Simulation summary

RbYS2 (rubidium yttrium sulfide) (#166) by PBEsol => ΔEf -1.9 eV atom⁻¹
half-Heusler ScNiSb (#216), (111) plane strained biaxially by +1% by AM05 (remark: doubtful: the gap is so narrow that the bands may be inverted) => me* 0.87 m₀